Computed values

compound; space group; system; theory; remark; result
monoclinic PtNiZn₃; #15; (001) surface, 8.6 Å thick layer; r2SCAN meta-GGA; -; surface energy 1.34 J/m2
LiFePb2O6; C2/c; (001) surface, 8.5 Å film; HSE06 hybrid DFT; not the ground state; "density of states within about 0.2 eV of the Fermi level 0.137 states/eV per atom; spin polarisation near the Fermi level 100 %; largest spin moment on one atom 3.347 μB"
monoclinic ordered Sn₀.₂Ge₀.₈S₀.₄Te₀.₆; #8; -; HSE06 hybrid DFT; -; "lattice constant a 7.647 Å; lattice constant b 4.091 Å; lattice constant c 16.62 Å"
cubic YZrZn₂; #225; -; DFT (PBEsol); -; "elastic constant C44 51.44 GPa; Poisson's ratio (Hill average) 0.328; longitudinal speed of sound in a polycrystal 4.493 km/s; transverse speed of sound in a polycrystal 2.275 km/s; elastic Debye temperature 281.2 K"
cubic Pd₃Al; #221; -; LAK; -; density of states within about 0.4 eV of the Fermi level 0.663 states/eV per atom
Ni2HfGe2; I4/mmm; neutral Ni vacancy, 25-atom cell; r2SCAN meta-GGA; -; density of states within about 0.4 eV of the Fermi level 0.544 states/eV per atom
monoclinic ordered Mg₀.₂₅Cd₀.₅Hg₀.₂₅S; #6; neutral antisite Mg on the Cd sublattice (Mg(Cd)) (site 1 of 2), 32 atoms per supercell; r2SCAN meta-GGA; -; "mean outward shift of the defect site's first shell of neighbours -0.081 Å; largest shift of a host atom 0.087 Å"
orthorhombic PdZn₅; #65; (010) surface, 17.3 Å thick layer; r²SCAN+SOC; -; density of states within about 0.2 eV of the Fermi level 0.272 states/eV per atom
monoclinic Sc₃InGa₄O₁₂; #12; -; HSE06 hybrid DFT; -; "mean distance from In to its 6 nearest neighbours 2.185 Å; mean distance from Sc to its 6 nearest neighbours 2.139 Å"
cubic ordered Na₀.₆₂₅Li₀.₃₇₅; #229; -; DFT (PBEsol); -; "density of states within about 0.4 eV of the Fermi level 0.457 states/eV per atom; highest zone-centre vibration of the computed cell 200.6 cm⁻¹; energy of mixing from Na and Li in the Im-3m structure 44.56 meV/atom"
triclinic In₂GaB₇N₁₀; #1; -; r2SCAN meta-GGA; doubtful; hole mass (harmonic mean over directions) 1.189 m_e
tetragonal Y₂PdAg; #123; (110) surface, 14.9 Å thick layer; HISS; -; calculated band gap 0.00 eV